Simulation summary

When the band of the Si-H stretch of SiH bonded to two Si and Sn (one mode per cell) at the reacting site before the step H* + H* → H2(g) (at the two atoms of one dimer (Si-H and Sn-H)) on otherwise clean Si(001)-2×1 (2.4 nm² cell) is calculated with rev-vdW-DF2 (remark: not checked against measurements), the infrared band strength per cell for out-of-plane polarisation is 10 km/mol.
We ran HSE06 on r2SCAN geometries on a Zn atom (neighbours O at 1.92, 2.09 and 2.15 Å; H at 1.62 Å; nearest metal Ga at 2.85 Å; 1.62 Å from the defect) at an O vacancy holding one H (charge -1; as H on metal; the missing O was bonded to 3 In and 1 Zn; nearest metals In at 2.1 Å, Zn at 2.3 Å, In at 2.4 Å, In at 2.4 Å and In at 3.1 Å) in amorphous In-Ga-Zn-O (In:Ga:Zn = 1:3:6) (remark: such values missed their lab check; a learned potential made the glass; it may ionize in a larger cell; metals trap two of the electrons, and in HSE06 such forms are almost never as stable as charge +1) and found that its QCC C_Q for Zn-67 is 43.9 MHz and its EFG asymmetry parameter η is 0.74.
We ran PBE0-D3(BJ)//ωB97X-D3(BJ) on the gas-phase ion-pair formation e⁻ + Ni(OH)(hfac) → Ni(OH)⁺ + hfac⁻ + e⁻ (hfac: hexafluoroacetylacetonato) (remark: not checked against measurements) and found that its 0 K thermochemical limit for the reaction is 8.72 eV.
When the gas-phase dissociative ionization e⁻ + V(NtBu)I3 → VI3⁺ + NtBu + 2 e⁻ is calculated with PBE0-D3(BJ)//ωB97X-D3(BJ) (remark: not checked against measurements; the double hybrid and the other functionals disagree), the 0 K thermochemical limit for the reaction is 12.24 eV.
We ran r2SCAN+rVV10 on the NbN(100) surface carrying 15.5 adsorbed hydrogen atoms per nm², with no adsorbates beforehand (0.78 nm² slab cell) (remark: a rebuilt layer, which a real surface needn't reach; from a provisional projection) and found that its mean ICOHP of the intact Nb–N back bonds before modification, for surface Nb bonded to 1 H of the added atoms is -3.56 eV and its mean ICOHP of the intact Nb–N back bonds after modification, for surface Nb bonded to 1 added H is -3.40 eV.
When a pair made of interstitial Cu and Sc on the Hf site in m-hafnia (charge +1, spin 1/2, about C1 symmetry, nucleus: Cu with 4 O at 1.90 to 1.93 Å, 1 Sc at 2.51 Å and 1 Hf at 2.59 Å, part of the defect and with the most spin) is calculated with hybrid DFT (HSE06) (remark: transition-metal guests' couplings missed their lab check; much of the isotropic part may be the PAW potential's error; the orbital term is left out, and may be large), the Fermi contact contribution to the ⁶³Cu hyperfine coupling is -368 MHz.
We ran HSE06 on r2SCAN geometries on a Ga atom (with a share of the trapped electrons; neighbours O at 1.83, 1.86 and 1.91 Å; nearest metal In at 2.64 Å; 3.37 Å from the defect) at interstitial H (charge -1; as a hydroxyl; nearest metals In at 2.6 Å, In at 2.8 Å, In at 2.8 Å, In at 2.8 Å and Ga at 2.8 Å) in a-In-Ga-O (cation ratio In:Ga = 2:1) (remark: such values missed their lab check; a learned potential made the glass; metals trap two of the electrons, and in HSE06 such forms are almost never as stable as charge +1; includes a lasting rearrangement of the glass; the sign means little, as η is near 1) and found that its C_Q(⁷¹Ga) is 16.6 MHz and its EFG asymmetry parameter η is 0.92.
When the first transition state in the aqueous cleavage of the Ge-O bond of Ge(OH)3-OSiH3 (a cluster model of SiGe's oxide) by HF (2 further explicit waters, etchant at 1 mol/L, associative path; at this point: Ge-F forms and H transfer) is calculated with B3LYP-D4/C-PCM, the Ge-O bond distance (bond to the leaving group) is 1.786 Å, the imaginary frequency magnitude is 153 cm^-1, the internuclear distance of the nascent Ge–F bond is 2.401 Å and the angle θ between the incipient bond and the bond to the leaving group (LG) is 176 degrees.
When a C atom (bonded to H, C and Co, and to 3 Cu of the surface) of intact adsorbed dicobalt hexacarbonyl tert-butylacetylene on clean Cu(111) (coverage = 0.67/nm2) is calculated with PBEsol ΔSCF on r2SCAN+rVV10 geometries (remark: not checked against measurements; partly dissociated, with a bond stretched by over 18%), the core-level C 1s binding-energy shift (relative to C bonded to H, C and 2 Co in gaseous CCTBA, after adding the adsorbate-free surface's work function) is -1.83 eV.
When the band of the bend of CH bonded to two C and Hf (mixed with the C-C stretch of CH bonded to two C and Hf; the 3rd highest in wavenumber of 6 such; 4 modes per cell) at the reacting site after the step O-H* + HfCp2Cl2 → O-Hf(C5H5)2Cl* + HCl on OH-terminated α-cristobalite SiO2(101) with 4.9 single Si-OH groups per nm² (1.6 nm² per periodic cell) is calculated with r2SCAN+rVV10 (remark: the product may have lower forms), the share of the assigned vibration in the band is 79 %.
When a bilayer of GaSe-type Ga2SSe (S-Ga-Ga-Se from the bottom) on PtSe2 in AbC BccB stacking (stacking sequence read from the bottom up, capital letters denote anions, lattice-matched by strain) is calculated with optB86b-vdW (remark: not checked against measurements; sensitive to the choice of valence shells), the energy relative to AbC AbbA stacking is 8.86 meV per unit cell and the interlayer gap Δz between the interfacial atomic planes is 3.123 Å.
We ran r2SCAN+rVV10 on the band of the skeletal bend at Si bonded to three C and O (mixed with the motion of the slab's own bonds; one mode per cell) at the reacting site after the step O-H* + SiMe3(NMe2) → O-SiMe3* + HNMe2 on Si0.5Ge0.5(100), with OH on each dimer's Si and H on its Ge, on alternate sides of the row (1.2 nm² cell) (remark: not checked against measurements; one random arrangement of the alloy; the product may have lower forms) and found that its infrared band strength per cell for out-of-plane polarisation is 3.0 km/mol.
We ran DFT (r2SCAN) on ZnO (P63mc) with H on 1.39% of the O sites (5.9×10²⁰ cm⁻³) (periodic array of neutral dopants, at the undoped r2SCAN lattice, no spin-orbit coupling) (remark: not checked against measurements) and found that its Fermi-surface band velocity as a fraction of the undoped band's, corrected for folding by the dopant superlattice is 0.93, its retained spectral weight (unfolded band, Fermi surface) is 93 %, its fraction of the band's weight on hydrogen at the Fermi surface is 0.5 % and its fraction of the band on the replaced host atom prior to doping, at the Fermi surface is 0.8 %.
When InN (space group P6_3mc) doped with 4.5×10²⁰ cm⁻³ of S replacing 1.39% of the N atoms (periodic dopants in the neutral charge state, lattice vectors of the r2SCAN-relaxed undoped host, spin-orbit effects omitted) is calculated with LAK on r2SCAN geometries (remark: the same calculation in HSE06 missed its lab check), the Burstein–Moss shift of the undoped host at the same electron concentration in the rigid-band approximation is 1.280 eV, the optical effective mass of the undoped host in the rigid-band approximation at the same electron concentration is 0.325 m₀ and the bare plasma frequency ωp of the pristine host under rigid-band n-type doping to the same carrier density is 1.37 eV.
When a Zn atom (neighbours O at 1.91, 1.95, 1.98 and 2.02 Å; nearest metal Zn at 2.66 Å; 3.19 Å from the defect) at an O vacancy (charge +2; the missing O was bonded to 2 In and 2 Zn; nearest metals In at 2.2 Å, Zn at 2.2 Å, In at 2.4 Å, Zn at 2.5 Å and Zn at 3.2 Å) in a-In-Zn-O (cation ratio In:Zn = 1:5) is calculated with LAK on r2SCAN geometries (remark: such values missed their lab check; a learned potential made the glass; the structure isn't a minimum in HSE06), the QCC C_Q for Zn-67 is 23.1 MHz and the EFG asymmetry parameter η is 0.56.
We ran hybrid DFT (HSE06) on a pair made of S on the C site and O on the C site in 4H-silicon carbide [P63mc, #186] (ground-state structure at each charge state q) (remark: its two charges lie on unlike sites or axes; a charge isn't stable at this strain; not checked against measurements) and found that its CTL (+1/0) referenced to the valence band edge, -2% in-plane biaxial strain on (001) is 3.215 eV and its CTL (+1/0) referenced to the valence band edge, +2% in-plane biaxial strain on (001) is 2.317 eV.
We ran r2SCAN+rVV10 on the reaction Li(dmae)* → Li vacancy + Li(dmae)(g) (dmae = 2-dimethylaminoethoxide) at a top Li atom (originally bonded to 5 F) on (100) LiF (1.18 nm² slab cell) (remark: not checked against measurements) and found that its energy to desorb the etch product is 3.84 eV.
We ran r2SCAN-D4//ωB97X-D3(BJ) on the gas-phase dissociation Ti(NMe2)3(O2CH) → Ti(NMe2)2(O2CH) + NMe2 (remark: not checked against measurements) and found that its bond dissociation energy D_0 is 3.03 eV.
We ran DFT (r2SCAN) on Sc diffusion by exchange with a vacancy in orthorhombic molybdenum mononitride [Pnma, #62] (on the Mo site, paired with a V_Mo, axes b < c < a) (remark: not checked against measurements; the perfect host can distort, which makes this less sure; a structure wasn't relaxed in its final electronic state; activation energies built on it missed their lab check) and found that its migration barrier within the (100) plane is 3.05 eV, its upper bound on the barrier to 3D long-range migration, Em is 3.44 eV and its highest transition-state energy among the impurity hops, referenced to the ground-state impurity–vacancy complex is 2.18 eV.
We ran ωB97X-V on the transition state for gas-phase ligand exchange between W(CH3)F5 and Al(CH3)3 to give W(CH3)2F4 and Al(CH3)2F (step 2 of 2 on the singlet surface) and found that its d(Al–F) for the bond formed by the reaction is 1.69 Å and its MBO of the Al–F bond that forms in the reaction is 0.89.
When Sn diffusion within the Σ5 symmetric tilt grain boundary with (210) boundary plane and [001] tilt axis in fcc Rh is calculated with DFT-PBEsol (remark: the same calculation in r2SCAN missed its lab check), the substitutional Sn energy relative to the most stable Sn site there is 0.00 eV, the ΔE(Sn_Rh–V_Rh) vs. the lowest-energy Sn configuration there is 0.42 eV and the relative energy of the Sn interstitial or interstitialcy, referenced to the most stable Sn state there is 1.17 eV.
When the band of the symmetric Si-C stretch of CH3 bonded to Si (one mode per cell) at the reacting site before the step O-SiMe3* + ZnEt2 → O-ZnEt* + SiMe3Et (earlier: SiMe3(NMe2) binds at O-H and loses NMe2 as HNMe2) on hydroxylated α-Al2O3(0001), with 15.3 bridging OH per nm² (1.4 nm² cell) is calculated with rev-vdW-DF2 (remark: such values missed their lab check in r2SCAN+rVV10), the harm. freq. is 616 cm^-1.
When Pt migration by the vacancy mechanism in TiSi2 [Cmcm] (on Ti's site, paired with a vacancy of Ti, axes a < c < b, rich limits set by the pure elements or spontaneous vacancies, ignoring other compounds) is calculated with optB86b-vdW on r2SCAN geometries (remark: the same calculation in r2SCAN missed its lab check; diffusion in real samples may be far faster), the diffusion activation energy at the equilibrium vacancy concentration under Ti-rich conditions is 6.31 eV and the diffusion activation energy at the equilibrium vacancy concentration under Si-rich conditions is 4.62 eV.
When interstitial O near the interface of SiO2 on the polar faces of 4H-SiC (SiO2/4H-SiC interface 1 (Si face, (0001)), 7.2 Å into the 4H-SiC, bonded to 1 C and 2 Si for q = +2, to 4 Si for q = -2) is calculated with hybrid DFT (HSE06) (remark: one site in one model; shallow levels aren't counted; its depth differs with its charge), the favored charge state with the Fermi energy at the 4H-SiC VBM is 1 e and the stable charge state at the CBM of 4H-SiC is -2 e.